DFT results

- GaN covered by a-Si0.7Ca0.3O1.7: r²SCAN (remark: a learned potential made the glass) dielectric film density 2.40 g/cm³, ε_inf (insulator) 2.33
- 4H-SiC covered by a-Nd0.6Si0.4O1.7: r²SCAN (remark: a learned potential made the glass) dielectric film density 5.25 g/cm³, ε_inf (insulator) 3.36
- GaN covered by a-LaNbO4: r²SCAN (remark: a learned potential made the glass) dielectric film density 5.31 g/cm³, ε_inf (insulator) 4.21
- GaN covered by a-In0.8Ta0.2O1.7: r²SCAN (remark: a learned potential made the glass) dielectric film density 6.94 g/cm³, ε_inf (insulator) 4.20